Calculated properties

| Crystal | Case | Method | Remark | Joint adsorption energy of both molecules before reaction, negative if bound [eV] | E(separated products) − E(separated reactants) [eV] | ΔE_rxn (separated reactants → separated products, best site found) [eV] | Energy of reaction with all products still adsorbed, relative to the isolated reactants [eV] | Energy required to desorb the gaseous product [eV] |
|---|---|---|---|---|---|---|---|---|
| SiO2(101) (α-cristobalite, 4.9 single silanols/nm²) | reaction O-SiCl3* + H2O + pyridine → O-SiCl2(OH)* + pyridine·HCl (co-reactant's ligand exchange; following O-H* + SiCl4 → O-SiCl3* + HCl; the grafted Si is bonded to one O of the surface), computational cell spanning 1.63 nm^2 | HSE06-D3(BJ)//r2SCAN+rVV10 | not checked against measurements | -1.76 | -0.67 | -0.90 | -2.18 | 1.52 |